Simulation summary

DFT-r2SCAN predicts that Ni3Fe2Te2O12 (R3) has a density of 6.14 g/cm³, an energy above competing phases of 39 meV/atom and a cohesive energy of 4.51 eV/atom.

DFT-r2SCAN gives K2S2O7 (Imm2) a density of 2.36 g/cm³ and a cohesive energy of 4.22 eV/atom. Measurements on K2S2O7 (monoclinic, C2/c) find a density of 2.512 g/cm³.

DFT-r2SCAN predicts that CaMg3VO5 (R3m) has a density of 3.97 g/cm³, an energy above competing phases of 57 meV/atom and a cohesive energy of 5.43 eV/atom.

DFT-r2SCAN predicts that Ra2CeO4 (I4/mmm) has a density of 7.81 g/cm³, an energy above competing phases of -7 meV/atom and a cohesive energy of 5.75 eV/atom.

DFT-r2SCAN predicts that Er3Rh5Zn2 (R-3m) has a density of 11.40 g/cm³, an energy above competing phases of 34 meV/atom and a states at Fermi level of 0.22 per eV per atom.

r2SCAN+rVV10 gives Ga3CrTe5 (P3m1) a density of 5.63 g/cm³, an energy above competing phases of 11 meV/atom and a cohesive energy of 3.22 eV/atom.

r2SCAN+rVV10 predicts that BaPbBr4 (P-1) has a density of 5.30 g/cm³, an energy above competing phases of 36 meV/atom and a cohesive energy of 3.65 eV/atom.

DFT-PBE gives U2Ir2SnGe3 (Immm) a density of 12.36 g/cm³, an energy above competing phases of 64 meV/atom, a cohesive energy of 5.59 eV/atom and a states at Fermi level of 1.28 per eV per atom.

DFT-r2SCAN predicts that Ruddlesden–Popper Na2Eu2Ti3O10 has a density of 5.26 g/cm³, an energy above competing phases of 49 meV/atom, a cohesive energy of 5.94 eV/atom and a states at Fermi level of 0.36 per eV per atom.

DFT-r2SCAN gives ReF4 (C2/m) a density of 5.41 g/cm³ and a cohesive energy of 4.37 eV/atom. Experimentally, ReF4 (phase not stated) has a density of 7.49 g/cm³.

r2SCAN+U gives K2WCl4 (P4/mmm) a density of 3.20 g/cm³ and an energy above competing phases of 139 meV/atom.

r2SCAN+rVV10 gives Na5Nb2Se8I5 (P1) a density of 4.31 g/cm³, an energy above competing phases of 86 meV/atom and a cohesive energy of 3.38 eV/atom.

DFT-r2SCAN gives Sc2Rh5CuB2 (P4/mmm) a density of 8.48 g/cm³, an energy above competing phases of 10 meV/atom, a cohesive energy of 5.87 eV/atom and a states at Fermi level of 0.07 per eV per atom.

DFT-r2SCAN gives K5Sb4 (C2/m) a density of 3.16 g/cm³, an energy above competing phases of -9 meV/atom, a cohesive energy of 2.19 eV/atom and a states at Fermi level of 0.20 per eV per atom.

DFT-r2SCAN predicts that Li3PaO4 (I4/mmm) has a density of 6.15 g/cm³ and a cohesive energy of 5.71 eV/atom.

r2SCAN+rVV10 predicts that Mn2MoCl7 (P1) has a density of 3.26 g/cm³, an energy above competing phases of 20 meV/atom and a cohesive energy of 3.70 eV/atom.

r2SCAN+rVV10 predicts that YAgCd2Te4 (P3m1) has a density of 5.87 g/cm³ and a cohesive energy of 3.30 eV/atom.

r2SCAN+rVV10 gives CsV2F6 (Imma) a density of 4.10 g/cm³, a cohesive energy of 5.06 eV/atom and a states at Fermi level of 0.21 per eV per atom.

rev-vdW-DF2 predicts that SiI2 (P-3m1) has a density of 4.59 g/cm³.

DFT-r2SCAN predicts that K4Cu2Sb3Te8 (R-3m) has a density of 4.93 g/cm³, an energy above competing phases of 26 meV/atom, a cohesive energy of 2.73 eV/atom and a states at Fermi level of 0.20 per eV per atom.

DFT-PBE predicts that DyPd2Ga (P6_3/mmc) has a density of 9.74 g/cm³, an energy above competing phases of 3 meV/atom and a states at Fermi level of 0.54 per eV per atom.

DFT-PBE gives CsFeF3 (P63/mmc) a density of 4.29 g/cm³, an energy above competing phases of 71 meV/atom and a cohesive energy of 4.11 eV/atom.

DFT-r2SCAN predicts that RbRuF6 (R-3m) has a density of 3.84 g/cm³, an energy above competing phases of -178 meV/atom and a cohesive energy of 3.93 eV/atom.

DFT-r2SCAN predicts that FeS (Pnma) has a density of 3.79 g/cm³, an energy above competing phases of 45 meV/atom, a cohesive energy of 4.31 eV/atom and a states at Fermi level of 0.51 per eV per atom. In experiments on FeS (phase not stated), the cohesive energy is 792 kJ/mol (heats of formation). In experiments on FeS (troilite, P-62c), the density is 4.7 g/cm³.

DFT-r2SCAN gives Cs2NaSbF6 (Fm-3m) a density of 4.66 g/cm³, an energy above competing phases of 64 meV/atom and a cohesive energy of 3.82 eV/atom.

DFT-r2SCAN predicts that CoO(OH) (R3m) has a density of 4.97 g/cm³, an energy above competing phases of -26 meV/atom and a cohesive energy of 4.43 eV/atom. Experiment gives CoO(OH) (heterogenite, R-3m) a density of 4.931 g/cm³ (calculated from X-ray cell).

DFT-r2SCAN predicts that Ni3Se4 (Fd-3m) has a density of 6.64 g/cm³, an energy above competing phases of -30 meV/atom, a cohesive energy of 3.81 eV/atom and a states at Fermi level of 0.51 per eV per atom. Experiment gives it a density of 6.65 g/cm³ (trüstedtite).

r2SCAN+U predicts that NiO(OH) (C2/c) has a density of 4.50 g/cm³ and an energy above competing phases of 18 meV/atom. As measured, NiO(OH) (β) has a density of 4.62 g/cm³ (powder, X-ray diffraction).

DFT-r2SCAN predicts that U2Si (C2/m) has a density of 14.29 g/cm³, a cohesive energy of 5.52 eV/atom and a states at Fermi level of 1.27 per eV per atom.

DFT-r2SCAN gives ZnS2O7 (P21/c) a density of 2.76 g/cm³, an energy above competing phases of 14 meV/atom and a cohesive energy of 4.15 eV/atom.

r2SCAN+rVV10 predicts that CuMnO2(OH)2 (Pm) has a density of 4.85 g/cm³, an energy above competing phases of -10 meV/atom and a cohesive energy of 4.34 eV/atom.

r2SCAN+U gives MgCrF6 (R-3) a density of 3.29 g/cm³ and an energy above competing phases of -41 meV/atom.